Calculated properties

A Zn atom (neighbours O at 1.87 and 1.91 Å; H at 1.66 Å; nearest metal Zn at 2.78 Å; 1.66 Å from the defect) at an O vacancy holding one H (charge 0; as H on metal; the missing O was bonded to 1 In and 2 Zn; nearest metals Zn at 1.8 Å, Zn at 1.9 Å, In at 2.7 Å, Zn at 3.2 Å and Zn at 3.7 Å) in amorphous In-Zn oxide (In:Zn = 1:1) was studied in HSE06 on r2SCAN geometries (remark: not checked against measurements; a learned potential made the glass; the isotropic part lacks core polarization; this form is never the stable one in HSE06), where its ⁶⁷Zn isotropic hf coupling equals 0.5 MHz, its principal ⁶⁷Zn HFCC (smallest in magnitude) equals -2.3 MHz, its ⁶⁷Zn HFC tensor principal value of intermediate magnitude equals -4.1 MHz and its largest-magnitude principal component of the zinc-67 hyperfine interaction equals 7.9 MHz.
Within r2SCAN, a Zn atom (neighbours O at 1.87, 1.91, 1.95 and 2.31 Å; nearest metal Zn at 2.59 Å; 4.52 Å from the defect) at an O vacancy holding one H (charge 0; as H on metal; the missing O was bonded to 5 Zn; nearest metals Zn at 2.0 Å, Zn at 2.2 Å, Zn at 2.2 Å, Zn at 2.4 Å and Zn at 2.5 Å) in non-crystalline Ga-Zn oxide of metal composition Ga:Zn = 1:5 (remark: not checked against measurements; a learned potential made the glass; it may ionize in a larger cell; the isotropic part lacks core polarization; this form is never the stable one in HSE06) is found to have a ⁶⁷Zn isotropic hf coupling of 22.2 MHz, a principal ⁶⁷Zn HFCC (smallest in magnitude) of 21.3 MHz, a ⁶⁷Zn HFC tensor principal value of intermediate magnitude of 21.9 MHz and a largest-magnitude principal component of the zinc-67 hyperfine interaction of 23.3 MHz.